Calculated properties

compound; symmetry; system; observed; theory; remark; work function [eV]
TiN(223) surface; #225; unreconstructed step, vicinal (111) with Ti-terminated terraces, lowest-energy edge in PBEsol at midway chemical potentials, least-coordinated atom N (3 neighbours), 1.3 extra N atoms per period compared with bulk and terraces; TiN (Fm-3m): work function = 3.74 eV; RPBE on rescaled PBEsol geometries; not checked against measurements; 4.17